DFT results

Compound	Space group	System	Functional	Result
Ba2Ag6As5	I4/mmm	(101) surface, 13.4 Å film	BEEF-vdW	DOS near EF (about ±0.2 eV) 0.379 states/eV per atom
AgSnSb	F-43m	neutral H_{i}, 24-atom cell, from the pure elements	PET-OMAD-S (machine-learned potential)	formation energy 0.74 eV